Calculated properties

- NbS2F2 [P-1]: r2SCAN and r2SCAN+rVV10 electronic permittivity 4.49, ionic permittivity 1.95, refractive index 2.12, birefringence 0.187, reflectance below the gap 0.129, electronic polarisability 10.6 Å³ per formula unit
- TaMgBaN3 [Cmcm]: HSE06 electronic permittivity 6.06, refractive index 2.46, birefringence 0.216, reflectance below the gap 0.178, electronic polarisability 13.2 Å³ per formula unit
- ZrSrBaS4 [I4mm]: HSE06 electronic permittivity 6.07, refractive index 2.46, birefringence 0.101, reflectance below the gap 0.179, electronic polarisability 28.2 Å³ per formula unit
- spinel MgLu2S4: r2SCAN electronic permittivity 5.03, ionic permittivity 6.61, refractive index 2.24, birefringence 0.000, reflectance below the gap 0.147, electronic polarisability 22.5 Å³ per formula unit